Computed values

We ran LDA on SnMnN2 [I-42d] (on the lattice of ZnSnN2) and found that its calculated VBM–CBM gap is 0.0 eV.